Compound & Symmetry & System & Functional & Surface energy σ [J/m2] \\
\hline
ordered Hf0.5Zr0.5O2(010) & P2_1/c, No. 14 & - & r2SCAN+rVV10 & 1.63 \\
Ba2SrSb2(100) & P2_1/c, No. 14 & - & r2SCAN+rVV10 & 0.57 \\
Mg3ZnS4 & Pmn21 & (010) surface & r²SCAN & 0.55 \\
Sc5Co2(111) & C2/c, No. 15 & spin-unpolarized & r²SCAN & 1.27 \\
ordered In1.5Al0.5O3(21-34) & R-3, No. 148 & - & r²SCAN & 1.37 \\
MgHf2N3 & Pnma & (203) surface & r²SCAN & 1.53 \\
AgCu2SbS4(213) & I-42m, No. 121 & - & r2SCAN+rVV10 & 0.51 \\
TiTc & Pm-3m & (100) surface & r²SCAN & 2.77 \\